Calculated properties

Formula & Case & Functional & Remark & Fermi-contact term A$_{iso}$ for Ge-73, atom of highest spin density, q = -1 [MHz] \\
\hline
V_O–2H complex near the Al$_2$O$_3$/Ge(001) interface & 0.4 Å into the amorphous Al2O3 from interface 1, the upper (001) face of Ge against Al2O3 & HSE & one site in one model; this method missed its lab check & -384.1 \\